DFT results

Compound  Space group  System  Method  r2SCAN molecular adsorption energy of H₂ [eV]
Zn₂NCl(100) slab  Pna2₁  -  r2SCAN meta-GGA  -0.09
ScTa₂C₃(103) slab  Immm  -  r2SCAN meta-GGA  -0.13
Sc₃Zn₃O(111) slab  Fd3̄m  -  r2SCAN meta-GGA  -0.26
BaAg₂GeS₄(001) slab  I4̄2m  -  r2SCAN meta-GGA  -0.09
Cu₇Ge(101̄0) slab  P6̄m2  -  r2SCAN meta-GGA  -0.07
Zr₄Ru₂In₅(100) slab  P2/m  -  r2SCAN meta-GGA  -0.27
LaSeS(112) slab  P2₁/c  -  r2SCAN meta-GGA  -0.10
SrCu₄As₂(101̄7) slab  R3̄m  -  r2SCAN meta-GGA  -0.10
Ti₃ZnO(100) slab  Pm3̄m  -  r2SCAN meta-GGA  -0.41
Ti₂ZnN(010) slab  Cmcm  -  r2SCAN meta-GGA  -0.22
CaNb2O6  P21/c  (012) surface  r2SCAN meta-GGA  -0.11
Sc₅Bi₄Te(001) slab  I4/m  -  r2SCAN meta-GGA  -0.19